r²SCAN+U+rVV10 run on FeWCl6 (Pmma) finished: bulk modulus = 16 GPa
r²SCAN+rVV10 run on LiAlHO (Pm) finished: energy of formation = -1.44 eV per atom
r²SCAN+U run on AgMo2O2(PO4)(P2O7) (P21/c) finished: bulk modulus = 63 GPa
r²SCAN+U run on Fe2MoO6 (Cmc21) finished: energy of formation = -1.69 eV per atom
r2SCAN run on AsF5 (P63/mmc) finished: bulk modulus = 9 GPa
r²SCAN+rVV10 run on YIF8 (P21) finished: calculated least direct gap = 5.66 eV
r2SCAN run on ilmenite-type NiMnO3 (R-3) finished: volume = 9.3 Å³ per atom
r2SCAN run on Zr5TiN2 (Pmma) finished: density = 6.34 g/cm³, energy above competing phases = 18 meV/atom, cohesive energy = 6.38 eV/atom, states at Fermi level = 0.44 per eV per atom
r²SCAN+U run on Cu2GaO4 (Imma) finished: net moment = 0.00 μB per atom
r²SCAN+rVV10 run on FeScGeSe5 (Pmn21) finished: energy of formation = -0.79 eV per atom
r2SCAN run on LiMn2Si (Fm-3m) finished: bulk modulus = 70 GPa
r²SCAN+U run on NaTlRhMo2O3(PO4)3 (P1) finished: shear modulus = 54 GPa, Young's modulus = 137 GPa